First-principles data

r2SCAN+rVV10 gives Mg5Pb5Ag8Li2S20 (I-4) a density of 4.65 g/cm³, an energy above competing phases of 126 meV/atom and a cohesive energy of 3.49 eV/atom.

r²SCAN predicts that Ni2CoW (I4/mmm) has a density of 12.91 g/cm³, an energy above competing phases of 78 meV/atom, a cohesive energy of 5.47 eV/atom and a states at Fermi level of 0.68 per eV per atom.

r²SCAN predicts that RuNaO3 (Pn-3) has a density of 4.45 g/cm³, an energy above competing phases of 51 meV/atom and a cohesive energy of 4.54 eV/atom.

GGA-PBEsol gives Pd20Th3Ge6 (Fm-3m) a density of 11.33 g/cm³, an energy above competing phases of 27 meV/atom and a states at Fermi level of 0.28 per eV per atom.

revTPSS gives KMo5Se2S8 (P-1) a density of 4.06 g/cm³ and a states at Fermi level of 0.29 per eV per atom.

r2SCAN+rVV10 gives Pb7HTe7 (P1) a density of 7.97 g/cm³, a cohesive energy of 3.10 eV/atom and a states at Fermi level of 0.203 per eV per atom.

r2SCAN+U gives PdFe8Ba7As16O44 (Pm) a density of 4.62 g/cm³ and an energy above competing phases of 26 meV/atom.

r²SCAN predicts that CaCu5-type Cu5Y has a density of 7.74 g/cm³, an energy above competing phases of -34 meV/atom, a cohesive energy of 4.13 eV/atom and a states at Fermi level of 0.47 per eV per atom.

r2SCAN+rVV10 predicts that PdK2Te2 (Immm) has a density of 4.58 g/cm³, an energy above competing phases of -32 meV/atom and a cohesive energy of 3.19 eV/atom.

r²SCAN predicts that LuNi3B2 (Cmmm) has a density of 9.73 g/cm³, an energy above competing phases of 15 meV/atom, a cohesive energy of 5.64 eV/atom and a states at Fermi level of 0.51 per eV per atom.

r²SCAN predicts that Ti3B4C2 (R-3m) has a density of 4.34 g/cm³, a cohesive energy of 6.69 eV/atom and a states at Fermi level of 0.143 per eV per atom.

GGA-PBEsol gives Bi2Ca5SrBaSiO6 (Cmcm) a density of 4.86 g/cm³ and an energy above competing phases of 28 meV/atom.

r²SCAN predicts that TaRu4Al3 (Im-3m) has a density of 9.95 g/cm³, an energy above competing phases of 27 meV/atom, a cohesive energy of 6.24 eV/atom and a states at Fermi level of 0.47 per eV per atom.

r²SCAN gives ZnAl2SiP4 (I-42m) a density of 2.85 g/cm³, an energy above competing phases of 5 meV/atom and a cohesive energy of 3.93 eV/atom.

r²SCAN predicts that Pt4Cu3Au12 (R3) has a density of 18.01 g/cm³, an energy above competing phases of 51 meV/atom, a cohesive energy of 3.98 eV/atom and a states at Fermi level of 0.30 per eV per atom.

r²SCAN gives CsZr2As3 (P-3m1) a density of 5.72 g/cm³, an energy above competing phases of 27 meV/atom, a cohesive energy of 4.50 eV/atom and a states at Fermi level of 0.21 per eV per atom.